Calculated properties

[ωB97X-D3(BJ)] transition state of the gas-phase reaction Hf(MeCp)2(CH3)2 + cyclo[OSiH2OSiH2OSiH2] → Hf(OSiH2OSiH2OSiH2(cyclo[C(CH3)CHCHCHCH]))(MeCp)(CH3)2, singlet path; second reactant: a molecular model of a siloxane ring of three Si; surface modeled: silica (remark: another of the model's groups binds in the highest saddle, which may lie too low): d(Hf–C) of the breaking bond = 2.73 Å, Hf-C Mayer bond order (breaking bond) = 0.44, d(Si–O) of the breaking bond = 1.83 Å, Si-O Mayer bond order (breaking bond) = 0.64, d(Hf–O) of the forming bond = 2.25 Å, Mayer bond order of the incipient Hf···O bond = 0.34
[ωB97X-D3(BJ)] gaseous Hf(CF3)(NMe2)3⁻, doublet, anion of: tris(dimethylamido)(trifluoromethyl)hafnium (remark: the ion is at best metastable): Hf(center)–C(ligand) distance = 2.447 Å, minimum center–ligand bond length r(Hf–N) = 2.065 Å, maximum Hf–N distance (central atom to ligand) = 2.118 Å, smallest angle subtended at hafnium by its carbon and nitrogen neighbours = 92 degrees, maximum bond angle θ(C-Hf-N) = 154 degrees, smallest N–Hf–N bond angle = 98 degrees